DFT results

According to rSCAN, VAu3 [P6_3/mmc, #194] has a highest spin magnetic moment among all atomic sites of 2.582 μ_B.